Ti2PtAl3 (Imma, No. 74), neutral point defect V_Ti (next to 10 Al and 2 Ti), 24-atom cell, from the pure elements
functional: MACE-MPA-0 (machine-learned potential)
formation energy: 2.2 eV

Ni5Sn (R32, No. 155), neutral point defect Sn_Ni (next to 10 Ni and 2 Sn), 24-atom cell, Ni-rich
functional: HSE06
remark: doubtful: it includes the strain energy of another functional's geometry
formation energy: -0.1 eV

BaSr2Zn (P4mm, No. 99), neutral point defect V_Sr (12-fold site), 32-atom cell, from the pure elements
functional: PBEsol
formation energy: 0.9 eV

MgLa3Al2 (P-3m1, No. 164), neutral point defect V_Al (site 3 of 3), 48-atom cell, from the pure elements
functional: HSE06
remark: doubtful: it includes the strain energy of another functional's geometry
formation energy: 1.9 eV

Rb2Cd2OSe2 (C2/m), neutral O vacancy, 28-atom cell, from the pure elements
functional: r2SCAN
formation energy: 2.9 eV

BaZnBiSb (C2/m, No. 12), neutral point defect C_i, 32-atom cell, from the pure elements
functional: MACE-MPA-0 (machine-learned potential)
formation energy: 3.9 eV

CeNi2Si2 (I4/mmm), neutral Ce-on-Ni antisite, 25-atom cell, from the pure elements
functional: r2SCAN
formation energy: 3.2 eV

Ag2TeS (Cmc21), neutral Ag vacancy (next to 3 Ag, 1 S and 2 Te), 32-atom cell, from the pure elements
functional: PBEsol
formation energy: -0.1 eV

K2MoO3S (C2/m, No. 12), neutral point defect V_S, 28-atom cell, from the pure elements
functional: WC
remark: doubtful: it includes the strain energy of another functional's geometry
formation energy: 3.3 eV

Ca2Mn2O2SSe (P1, No. 1), neutral point defect V_Se, 32-atom cell, from the pure elements
functional: PBEsol
remark: doubtful: it relaxed to a cell whose proportions differ from the given one's by over 8%
formation energy: 3.7 eV

PtPdNi2Si2 (P4mm), neutral Ni-on-Pt antisite, 24-atom cell, from the pure elements
functional: rVV10
remark: doubtful: it includes the strain energy of another functional's geometry
formation energy: 0.4 eV

CsTlO2 (R-3m, No. 166), neutral point defect V_Tl, 28-atom cell, from the pure elements
functional: PET-OMat-S+D3(BJ) (machine-learned potential)
formation energy: 5.7 eV

Ta2W2S3Se5 (Pm, No. 6), neutral point defect Se_i, 24-atom cell, from the pure elements
functional: TM
remark: doubtful: it includes the strain energy of another functional's geometry
formation energy: 2.1 eV

Y6AlTe2 (P-62m, No. 189), neutral point defect Te_Y (11-fold site), 27-atom cell, from the pure elements
functional: r2SCAN
formation energy: -1.6 eV

cubic BaSi2, neutral point defect Si_i, 24-atom cell, Si-rich
functional: PBEsol
formation energy: 2.4 eV

GaAlP2 (P2/m), neutral P-on-Ga antisite, 48-atom cell, from the pure elements
functional: PBEsol
remark: doubtful
formation energy: 1.9 eV

Y5Bi4Se (I4/m), neutral Y vacancy (next to 4 Bi and 2 Se), 30-atom cell, from the pure elements
functional: r²SCAN+SOC
remark: doubtful: it includes the strain energy of another functional's geometry
formation energy: 2.2 eV

KGeF3 (P21/m, No. 11), neutral point defect V_F (4-fold site), 30-atom cell, from the pure elements
functional: PBEsol
formation energy: 5.0 eV

In2SnMoO8 (Cmmm, No. 65), neutral point defect Sn_In, 24-atom cell, from the pure elements
functional: r2SCAN
remark: doubtful: a missing or small moment may come from starting with too little spin, or none
formation energy: -0.2 eV

Ir2ZnGa (P4/mmm, No. 123), neutral point defect O_i, 32-atom cell, from the pure elements
functional: MACE-MPA-0 (machine-learned potential)
formation energy: 1.6 eV

Au2AgIn2Sn (P-4m2, No. 115), neutral point defect Sn_Ag, 24-atom cell, from the pure elements
functional: MACE-MPA-0 (machine-learned potential)
formation energy: -0.4 eV

BaAuSb (P63/mmc), neutral Au-on-Sb antisite, 24-atom cell, from the pure elements
functional: PET-MAD-S 1.6 (machine-learned potential)
formation energy: 1.2 eV

MoVS2Se2 (P-6m2, No. 187), neutral point defect Mo_Se, 24-atom cell, from the pure elements
functional: rVV10
formation energy: 3.5 eV

Sr2Zn7In (P-4m2, No. 115), neutral point defect V_Sr, 30-atom cell, from the pure elements
functional: LDA
remark: doubtful: it includes the strain energy of another functional's geometry
formation energy: 4.4 eV